First-principles data

We ran CAM-B3LYP on zinc-blende indium(III) nitride and found that its calculated largest eigenvalue gap in the neighborhood of the Fermi level is 3.214 eV and its calculated HOMO-LUMO energy gap ΔE_HL is 3.214 eV. In the lab, it shows a band gap of 0.61 eV (zincblende, direct).
When a neutral Y-on-Mn antisite in Y3Mn2Ge7 (P2/m) (24-atom cell, from the pure elements) is calculated with PET-OMat-S (machine-learned potential), the formation energy E_f is 1.57 eV.
When a neutral Mg vacancy in MgPt3 (I4/mmm) (32-atom cell, Mg-rich) is calculated with PBEsol, the formation energy E_f is 3.25 eV.
When Sc₂AlN₃ (scandium aluminum nitride) (No. 11) is calculated with PBEsol, the E_form is -1.75 eV/atom.
When La substituting for V in A15 V3Au (Pm-3n) (1 in 24) is calculated with PBEsol, the average DOS within approximately ±0.4 eV of the Fermi level is 1.331 states/eV per atom.
We ran PBEsol on intermetallic Ti₃Ir (No. 71) and found that its average DOS within approximately ±0.2 eV of the Fermi level is 1.044 states/eV per atom, its average v_F is 2.814 10⁵ m/s, its G_H is 82.14 GPa, its E_VRH is 212.9 GPa, its ν_H is 0.296 and its longitudinal acoustic velocity (polycrystalline average) is 5.552 km s⁻¹.
When Mg₂CuNiGe₂ (magnesium copper nickel germanide) (No. 72) is calculated with r2SCAN, the a is 5.569 Å, the b is 12.34 Å, the length of lattice vector c is 5.572 Å, the density ρ is 5.485 g/cm3, the mean nearest-neighbour distance is 2.531 Å and the minimum distance between any two atoms is 2.404 Å.
When the (010) face of V₃C₂ (vanadium carbide) (No. 63) (18.6 Å thick) is calculated with HSE06 (remark: doubtful: it includes the strain energy of another functional's geometry), the surface energy is 4.05 J m-2.
We ran LDA on P₃Sb (No. 160) and found that its average DOS within approximately ±0.4 eV of the Fermi level is 0.214 states/eV per atom.
When the (110) face of HfZr₃N₄ (hafnium zirconium nitride) (No. 123) (6.8 Å thick) is calculated with PBEsol, the calculated VBM–CBM gap is 0.00 eV.
We ran rVV10 on S₂Se₄Sn₂Ti (No. 12) and found that its mean atomic volume is 24.6 Å^3/atom.
When a (100)-oriented GeSbV surface (No. 129) (3.6 Å thick) is calculated with HSEsol, the net magnetization is 0.67 μ_B/atom.